DFT results

* SiCl₄ on GaAs(100) (2×2) with As dimers each bearing a single H, intact molecule, surface coverage 0.78 nm^-2: r2SCAN+rVV10 shortest nonbonded distance from adsorbate Cl to surface As 3.66 Å, largest change in Si-Cl bond length on adsorption 0.007 Å